Simulation summary

With r2SCAN + SOC, we obtain for hole-type charge carriers in β-silver telluride in #14 (remark: The undoped crystal's own electrons and holes change the coefficient by 10 μV/K or more up to 10²⁰ per cm³ at 300 K, up to 10²⁰ at 600 K and up to 10²⁰ at 900 K, and the second set's often at heavier doping and lower temperature too. Those values hang on the overlap, and on giving electrons and holes the same relaxation time. r2SCAN can close a real gap. HSE06 gives these bands a gap of 0.03 eV) a Seebeck coefficient S at T = 900 K and doping concentration 1e+18 cm⁻³ of 1 uV/K, a Seebeck coefficient S at T = 900 K and doping concentration 1e+19 cm⁻³ of 11 uV/K, a Seebeck coefficient S at T = 900 K and doping concentration 1e+20 cm⁻³ of 102 uV/K and a Seebeck coefficient S at T = 900 K and doping concentration 1e+21 cm⁻³ of 131 uV/K.

Calculations on hole-type charge carriers in HfTiO4 (hafnium titanate) in #13 with r2SCAN + SOC yield a maximum S²σ/τ at 300 K of 14 ×10¹⁰ W/(m K² s), a maximum S²σ/τ at 600 K of 39 ×10¹⁰ W/(m K² s) and a maximum S²σ/τ at 900 K of 54 ×10¹⁰ W/(m K² s).

With r2SCAN meta-GGA, we obtain for K3Zn(NO3)Cl4 in #62 an rms atomic displacement of potassium per Cartesian direction at 0 K of 0.070 angstrom, an rms atomic displacement of zinc per Cartesian direction at 0 K of 0.054 angstrom, an rms atomic displacement of nitrogen per Cartesian direction at 0 K of 0.062 angstrom, an rms atomic displacement of chlorine per Cartesian direction at 0 K of 0.072 angstrom and an rms atomic displacement of oxygen per Cartesian direction at 0 K of 0.079 angstrom.

Calculations on K2ThTeO6 in Fm-3m with r2SCAN meta-GGA yield a V/N of 15 A^3/atom.

Calculations on BaCo2V2O8 (barium cobalt vanadate) in #142 with r2SCAN+U yield a 298 K rms displacement ⟨u_c²⟩^(1/2) of barium atoms of 0.102 angstrom, a root-mean-square displacement of barium perpendicular to the c axis at 298 K of 0.086 angstrom, a 298 K rms displacement ⟨u_c²⟩^(1/2) of cobalt atoms of 0.071 angstrom, a root-mean-square displacement of cobalt perpendicular to the c axis at 298 K of 0.079 angstrom, a 298 K rms displacement ⟨u_c²⟩^(1/2) of vanadium atoms of 0.071 angstrom and a root-mean-square displacement of vanadium perpendicular to the c axis at 298 K of 0.069 angstrom.

Calculations on Y3InO6 in R-3 (at 600 K) with r2SCAN meta-GGA yield a phonon thermal conductivity (κph) of 5.9 W/mK, a κL (isotopically pure) of 5.9 W/mK, a κph with boundary scattering for 100 nm grains of 4.0 W/mK, a lattice thermal diffusivity αL of 2.2 mm²/s, an isochoric volumetric heat capacity of 2.70 MJ/(m³ K) and a heat-capacity-weighted anharmonic linewidth-to-frequency ratio in percent of 3.4.

Calculations on Rh 3d in L12 NbRh3 (reference: rhodium, in space group 225) with r2SCAN meta-GGA yield a binding energy below the Fermi energy of 307.17 eV, a XPS chemical shift of -0.03 eV, an initial-state contribution to the binding energy shift of -0.19 eV and a screening contribution to ΔEB of 0.16 eV.

With r2SCAN+U, we obtain for NiPtIrO6 in #163 (remark: without LO-TO splitting) a highest optical phonon frequency at Γ of 660 cm-1.

With HSE06 + SOC, we obtain for hole-type charge carriers in SrGe6N8 in #44 a Seebeck coefficient S at T = 900 K and doping concentration 1e+18 cm⁻³ of 780 uV/K, a Seebeck coefficient S at T = 900 K and doping concentration 1e+19 cm⁻³ of 582 uV/K, a Seebeck coefficient S at T = 900 K and doping concentration 1e+20 cm⁻³ of 384 uV/K and a Seebeck coefficient S at T = 900 K and doping concentration 1e+21 cm⁻³ of 188 uV/K.

Calculations on SrPt(BO3)2 in R-3 (at 300 K) with r2SCAN meta-GGA yield a wavenumber below which modes carry 50% of the heat in a polycrystal with 100 nm grains of 84 cm-1 and a wavenumber below which modes carry 90% of the heat in a polycrystal with 100 nm grains of 182 cm-1.

With r2SCAN and r2SCAN+rVV10, we obtain for matlockite-type lead fluoroiodide a clamped-ion dielectric permittivity ε(∞) of 5.47, an ionic contribution to the dielectric constant of 36.8, an index of refraction (n) of 2.34, a birefringence of 0.371, a sub-bandgap reflectance of 0.161 and an electronic polarizability of 11.3 Å³ per formula unit.

With r2SCAN+U, we obtain for Mg7FeSi4O16 in #2 (evaluated at temperature T = 600 K) a median velocity of phonons carrying heat along the worst-conducting direction of 3.0 km/s and a median lifetime of phonons carrying heat along the worst-conducting direction of 3.2 ps.

With r2SCAN meta-GGA, we obtain for CuScW2O8 in #2 a vib. free energy (50 K) of 69 meV atom⁻¹, a vib. free energy (100 K) of 66 meV atom⁻¹, a vib. free energy (200 K) of 55 meV atom⁻¹, a vib. free energy (298 K) of 37 meV atom⁻¹, a vib. free energy (600 K) of -56 meV atom⁻¹ and a vib. free energy (1000 K) of -233 meV atom⁻¹.

With r2SCAN meta-GGA, we obtain for NaNd(SO4)2 in #2 a u_rms(S) along a at 298 K of 0.079 angstrom, a u_rms(S) along b at 298 K of 0.082 angstrom, a 298 K rms displacement ⟨u_c²⟩^(1/2) of sulfur atoms of 0.086 angstrom, a u_rms(O) along a at 298 K of 0.105 angstrom, a u_rms(O) along b at 298 K of 0.112 angstrom and a 298 K rms displacement ⟨u_c²⟩^(1/2) of oxygen atoms of 0.116 angstrom.

With r2SCAN meta-GGA, we obtain for Cs3B6H12Se4Br in P63mc a vib. free energy (50 K) of 147 meV atom⁻¹, a vib. free energy (100 K) of 143 meV atom⁻¹, a vib. free energy (200 K) of 131 meV atom⁻¹, a vib. free energy (298 K) of 113 meV atom⁻¹, a vib. free energy (600 K) of 31 meV atom⁻¹ and a vib. free energy (1000 K) of -121 meV atom⁻¹.

Calculations on CdGa2Cl8 in #12 with r2SCAN+rVV10 yield a u_rms(Cd) along a at 298 K of 0.159 angstrom, a u_rms(Cd) along b at 298 K of 0.222 angstrom, a 298 K rms displacement ⟨u_c²⟩^(1/2) of cadmium atoms of 0.146 angstrom, a u_rms(Ga) along a at 298 K of 0.155 angstrom, a u_rms(Ga) along b at 298 K of 0.182 angstrom and a 298 K rms displacement ⟨u_c²⟩^(1/2) of gallium atoms of 0.143 angstrom.